TPSS predicts that Mg6Zn2Te7Se (space group Imm2) (-2.25% biaxial strain in the (001) plane) has a hole effective mass mh* harmonically averaged over directions of 0.430 mₑ. DFT-PBEsol gives Ti₂Ta₂Ru₅Ni (space group P4mm) a density of electronic states g(E) within roughly 0.2 eV on either side of the Fermi level of 0.711 states/eV per atom, a near-EF spin polarization of -16.26 % and a largest single-site spin moment (m_max) of 0.334 Bohr magnetons. DFT-r2SCAN gives Sc2AlN3 (space group Immm) (-1.5% biaxial strain in the (001) plane) a unit-cell parameter a of 3.025 Å, a b-axis lattice constant of 4.379 Å, a c-axis length of 9.270 Å, a mass per unit volume of 4.297 g/cm^3, a mean nearest-neighbor separation of 2.119 Å and a shortest bond length from N to its first coordination sphere of 2.082 Å. rev-vdW-DF2 gives a 2D sheet of NbWSe₄ a density of electronic states g(E) within roughly 0.2 eV on either side of the Fermi level of 0.604 states/eV per atom.